DFT results

* Ca2Cu2Al3 (C2/m): r²SCAN Drude plasma frequency 4.66 eV, rms band velocity at the Fermi level 6.47 ×10⁵ m/s, ρ_0λ product 16.4 ×10⁻¹⁶ Ω m², minimum plasma frequency 4.01 eV, ω_p,max 5.01 eV, ρλ product along the best axis 14.4 ×10⁻¹⁶ Ω m²
* Cu3ZrSc2 (No. 123): r²SCAN Drude plasma frequency 3.93 eV, rms band velocity at the Fermi level 4.00 ×10⁵ m/s, ρ_0λ product 13.6 ×10⁻¹⁶ Ω m², minimum plasma frequency 2.86 eV, ω_p,max 4.37 eV, ρλ product along the best axis 11.2 ×10⁻¹⁶ Ω m²
* Ba5Mg18Si13 (P-62m): r²SCAN Drude plasma frequency 1.27 eV, rms band velocity at the Fermi level 3.55 ×10⁵ m/s, ρ_0λ product 115 ×10⁻¹⁶ Ω m², minimum plasma frequency 0.53 eV, ω_p,max 2.06 eV, ρλ product along the best axis 44.7 ×10⁻¹⁶ Ω m²
* Y2Ru3Ge (R-3m): r²SCAN Drude plasma frequency 3.60 eV, rms band velocity at the Fermi level 3.49 ×10⁵ m/s, ρ_0λ product 14.4 ×10⁻¹⁶ Ω m², minimum plasma frequency 3.54 eV, ω_p,max 3.73 eV, ρλ product along the best axis 14.4 ×10⁻¹⁶ Ω m²
* Hf2WAu (P4/mmm): r²SCAN Drude plasma frequency 4.94 eV, rms band velocity at the Fermi level 4.93 ×10⁵ m/s, ρ_0λ product 10.4 ×10⁻¹⁶ Ω m², minimum plasma frequency 4.61 eV, ω_p,max 5.09 eV, ρλ product along the best axis 10.0 ×10⁻¹⁶ Ω m²
* AlV3B4 (No. 47): r²SCAN Drude plasma frequency 3.69 eV, rms band velocity at the Fermi level 3.31 ×10⁵ m/s, ρ_0λ product 13.2 ×10⁻¹⁶ Ω m², minimum plasma frequency 2.52 eV, ω_p,max 4.32 eV, ρλ product along the best axis 10.3 ×10⁻¹⁶ Ω m²
* Zn8PdIr2 (No. 71): r²SCAN Drude plasma frequency 4.97 eV, rms band velocity at the Fermi level 6.88 ×10⁵ m/s, ρ_0λ product 14.3 ×10⁻¹⁶ Ω m², minimum plasma frequency 3.26 eV, ω_p,max 6.42 eV, ρλ product along the best axis 8.94 ×10⁻¹⁶ Ω m²
* SrPtIn4 (Cmcm): r²SCAN Drude plasma frequency 4.81 eV, rms band velocity at the Fermi level 8.03 ×10⁵ m/s, ρ_0λ product 18.3 ×10⁻¹⁶ Ω m², minimum plasma frequency 3.83 eV, ω_p,max 5.61 eV, ρλ product along the best axis 14.0 ×10⁻¹⁶ Ω m²
* Sc4SiSe2S (No. 10): r²SCAN Drude plasma frequency 3.88 eV, rms band velocity at the Fermi level 5.44 ×10⁵ m/s, ρ_0λ product 18.6 ×10⁻¹⁶ Ω m², minimum plasma frequency 3.27 eV, ω_p,max 4.34 eV, ρλ product along the best axis 15.5 ×10⁻¹⁶ Ω m²
* AlYb2PbF9 (No. 2): r²SCAN Drude plasma frequency 0.28 eV, rms band velocity at the Fermi level 0.16 ×10⁵ m/s, ρ_0λ product 179 ×10⁻¹⁶ Ω m², minimum plasma frequency 0.04 eV, ω_p,max 0.40 eV, ρλ product along the best axis 113 ×10⁻¹⁶ Ω m²
* AlZr2Sc (No. 139): r²SCAN Drude plasma frequency 3.59 eV, rms band velocity at the Fermi level 3.61 ×10⁵ m/s, ρ_0λ product 14.8 ×10⁻¹⁶ Ω m², minimum plasma frequency 2.80 eV, ω_p,max 3.93 eV, ρλ product along the best axis 12.1 ×10⁻¹⁶ Ω m²
* ZnPdIrZr (No. 216): r²SCAN Drude plasma frequency 5.35 eV, rms band velocity at the Fermi level 5.81 ×10⁵ m/s, ρ_0λ product 10.3 ×10⁻¹⁶ Ω m²